First-principles data

compound; space group; functional; calculated smallest direct gap [eV]
Cs₆AlSb₃ (cesium aluminum antimonide); P2₁/m, #11; HSE06; 1.212